crystal, space group, system, theory, remark, result, experiment
NaRhS2, P-3m1, -1% uniaxial strain along [11-20], r2SCAN+D3(BJ)-ATM, -, lowest optical phonon frequency at Γ (imaginary shown as negative) 138.5 cm^-1; ε_∞ (isotropic average) 9.609; isotropically averaged refractive index n(λ → ∞) 3.100, -
α-O, C2/m, at 4.5 GPa, PBEsol+D3(BJ), -, lowest optical phonon frequency at Γ (imaginary shown as negative) 190.7 cm^-1, -
Cr1 Hf2 In1, P4/mmm, uniaxial [100] strain of +1.6%, DFT-r2SCAN, without LO-TO splitting, highest-frequency Γ mode without LO–TO splitting 217 cm^-1, -
As2 Br1 Ca4 I1, R-3m, -, DFT-PBEsol, -, static k value 13, -
B3N2As, I-4m2, at 2.5 GPa, DFT-HSE06, -, calculated bandgap energy 1.7 eV, -
Nb1 Se4 W1, Cm, -, DFT-r2SCAN, -, DOS within ~0.2 eV of E_F 0.425 states/eV per atom, -
LaGa2Sb, P4/mmm, -, DFT-r2SCAN, -, ΔE_f -0.6 eV atom⁻¹, -
Cu1 Ni1 P2 Sr2, P-6m2, -, HISS, -, single-crystal elastic constant C33 126.8 GPa; single-crystal elastic constant C44 43.26 GPa; ν_VRH 0.266; longitudinal wave velocity of the polycrystalline aggregate 5.258 km/s; transverse elastic wave velocity in the polycrystal 2.970 km/s; Debye temperature Θ_D from the average sound velocity 361.2 K, -
Al1 Hf1 Pd1 Pt1, F-43m, -, optB88-vdW, -, calculated bandgap energy 0.0 eV, -
Au1 Ba4 Zn1, P4/mmm, -, optPBE-vdW, -, ΔE_f -0.4 eV atom⁻¹, -
Ca1 In2 La4 N2 Sr1, I4/mmm, uniaxial [110] strain of +3.6%, DFT-r2SCAN, -, mean atomic volume 27 Å³ per atom, -
Al1 N7 Sc6, R-3, -, PET-OMat-S (machine-learned potential), -, Hill shear modulus 145.5 GPa; Young's modulus (Voigt–Reuss–Hill average) 350.6 GPa; single-crystal elastic constant C11 402.1 GPa; single-crystal elastic constant C12 101.3 GPa; single-crystal elastic constant C13 89.22 GPa; single-crystal elastic constant C33 417.4 GPa, -
Ba2 Bi1 Nb1 O6, C2/m, uniaxial [001] strain of +1.6%, DFT-r2SCAN, -, mean atomic volume 16 Å³ per atom, -
Cu1 Ni1 V1, P-6m2, -, HISS, -, lowest optical phonon frequency at Γ (imaginary shown as negative) -98.61 cm^-1, -
Ga3Al2N2P3, I-4m2, -, DFT-PBEsol, -, Hill shear modulus 61.70 GPa; Young's modulus (Voigt–Reuss–Hill average) 156.6 GPa; single-crystal elastic constant C11 211.1 GPa; single-crystal elastic constant C12 50.77 GPa; single-crystal elastic constant C13 85.90 GPa; single-crystal elastic constant C33 151.8 GPa, -
Cu1 Pt1 Ti1 W1, Pmmm, -, DFT-PBEsol, without LO-TO splitting, highest-frequency Γ mode without LO–TO splitting 287 cm^-1, -
Br5 I1 In1 Na2 Y1, P1, -, DFT-PBEsol, -, lowest optical phonon frequency at Γ (imaginary shown as negative) 34.49 cm^-1; ε_∞ (isotropic average) 3.881; isotropically averaged refractive index n(λ → ∞) 1.970, -
Cs2 H5 K1 O1 Zr1, I4mm, -, DFT-r2SCAN, -, ΔE_f -0.8 eV atom⁻¹, -
cubic SnO2, Pa-3, -, DD-RSH-CAM, -, calculated E_g (direct) 3.849 eV, SnO2 (P42/mnm): band gap 3.6 eV (bulk)
YSc2InN4, Pmmm, -, vdW-DF-cx, doubtful, m_h* (harmonic average over directions) 0.590 m₀, -
La1 O6 Pt1 Sb1, P312, "biaxial ε_∥ = +0.8%, (0001) plane", DFT-r2SCAN, -, lowest optical phonon frequency at Γ (imaginary shown as negative) 119.2 cm^-1; ε_∞ (isotropic average) 4.564; isotropically averaged refractive index n(λ → ∞) 2.136; refractive index difference n_e − n_o -0.232, -
CsGeO6I, P312, -, DFT-r2SCAN, doubtful, m_h* (harmonic average over directions) 2.867 m₀, -
D022 NbAl3, -, -, DFT-r2SCAN, -, lowest optical phonon frequency at Γ (imaginary shown as negative) 174.8 cm^-1, -
W2TiC2Si, Amm2, -, MACE-MPA-0 (machine-learned potential), -, mean atomic volume 12 Å³ per atom, -
Ni1 Sn1 Zr2, P2_1/m, -, DFT-HSE06, -, lowest optical phonon frequency at Γ (imaginary shown as negative) 60.69 cm^-1, -
Br5 N2 P1, P1, -, HSE06+D3(BJ), -, lowest optical phonon frequency at Γ (imaginary shown as negative) 19.55 cm^-1, -
Ge1 Si3 Sn2, I-4m2, "biaxial ε_∥ = +3%, (001) plane", PET-OMAD-S (machine-learned potential), -, mean atomic volume 26 Å³ per atom, -
Cs4 Li4 S1 Te3, I4mm, -, DFT-PBEsol, doubtful, CBM effective mass 0.73 m₀, -
PdTe2, P-3m1, -, PBEsol+DMFT, -, largest persistent d-electron local moment in the paramagnet 0.023 μ_B; instantaneous d-shell moment (maximum over sites) 0.816 μ_B; quasiparticle mass enhancement factor m*/m_b 1.018, -
BaPtInSn2, Imm2, +1.6% biaxial strain in the (001) plane, DFT-r2SCAN, -, a-axis length 4.886 Å; b-axis length 5.034 Å; c-axis lattice parameter 11.20 Å; mass per unit volume 8.253 g/cm3; average nearest-neighbour interatomic distance 2.864 Å; shortest In–neighbor distance in the first coordination shell 2.735 Å, -
ZnCdHg2SeTe3, Pmm2, -, PET-OMat-S (machine-learned potential), -, ΔE_f -0.3 eV atom⁻¹, -
Al3 B1 N2 P2, P-4m2, -, DFT-HSE06, -, lowest optical phonon frequency at Γ (imaginary shown as negative) 183.4 cm^-1, -